Cd2Zn3S3Se2 (R3m) by PET-MAD-S 1.6 (machine-learned potential) -> enthalpy of formation -0.8 eV/atom
orthorhombic Li6TePo2 (Immm) by PET-MAD-S 1.6 (machine-learned potential) -> isotropic shear modulus μ (Hill approximation) 16.71 GPa, E_VRH 41.07 GPa, maximum phonon frequency at Γ (simulation cell) 351.8 cm⁻¹, Voigt-Reuss-Hill Poisson ratio ν_VRH 0.229, longitudinal wave velocity of the polycrystalline aggregate 3.271 km/s, transverse wave speed c_T in a polycrystalline solid 1.939 km/s
tetragonal AgNiZn2 (P4/mmm) by r²SCAN -> mean atomic volume 14 A^3/atom
orthorhombic Ti2Ni2Ga (Cmmm) by GGA-PBEsol -> mean atomic volume 14 A^3/atom